At the r²SCAN level, the (103) surface of FePd2 (space group I4/mmm) (ending in FePd2 over FePd2) shows a sphere-integrated magnetisation of the outermost palladium atoms of 0.26 μ_B and a sphere-integrated magnetisation of the outermost iron atoms of 3.37 μ_B.
According to r²SCAN with HSE06 band edges, W on Ta's site in Ba4Ta2O9 (space group P63/m) (remark: further charges may be stable) has a number of singly occupied orbitals in the +1 charge state of 0.00, a number of singly occupied orbitals in the 0 charge state of 1 and a number of singly occupied orbitals in the -1 charge state of 0.00.
At the HSE06 level, the As2 Ba2 O2 Zn3 (101) surface (space group #139) (ZnO termination above As, from the bulk band edges) shows an electron affinity of 3.48 eV.
At the r²SCAN level, the (110) surface of Al2SiO4F2 (space group Pnma) (ending in half a plane of O over Al, O, O, SiF2, AlO, AlO, SiF2, O, O, Al, 2 O and Al) shows an occupied surface-state level above the bulk VBM of 0.66 eV, an unoccupied surface-state depth (E_c − E_ss) of 0.73 eV and an isotropic surface stress f (tensile positive) of 1.0 N/m.
According to r²SCAN+rVV10, the C8H14N2O9Sr (20-1) surface (space group #15) (2 H (out of H2O) termination above HO2 and, on the other side, O (out of H2O) termination above C, C, H2O, HO2, C, H, N, HO, C, SrC2H4O, C, HO, N, H, C, HO2, H2O, C, C, H2O and HO2) has an average surface energy of 0.55 J m⁻², an occupied surface-state level above the bulk VBM of 0.24 eV, an unoccupied surface-state depth (E_c − E_ss) of 1.71 eV and an isotropic part of the mean tensile surface stress of 0.3 N/m.
According to r²SCAN+rVV10 with HSE06 band edges, N on Se's site in CdSc2Se4 (space group Fd-3m) (in the growth that favours it most) has a formation energy with the Fermi level at midgap of 1.82 eV.
According to r²SCAN, B1 N3 Zr4 (space group #221) has a shortest Zr–B bond length of 2.33 Å and a shortest Zr–N bond length of 2.33 Å.
According to HSE06, a randomly mixed alloy of Ba2Sn0.111Zr0.889O4 (space group #139) has a calculated VBM–CBM gap of 4.82 eV.